Computed values

When an Al substitutional on Ti (Al_Ti) in rutile (titanium(IV) oxide) (net charge -1 e) is calculated with r2SCAN meta-GGA (remark: such values missed their lab check, which had only other elements), the Ti 2p binding-energy shift from the defect-free crystal in the initial-state approximation (average of 2 atoms 2.9 Å from the defect center) is 0.01 eV and the Ti 2p binding-energy shift from the defect-free crystal in the initial-state approximation (average of 3 atoms 3.5 Å from the defect center) is -0.05 eV.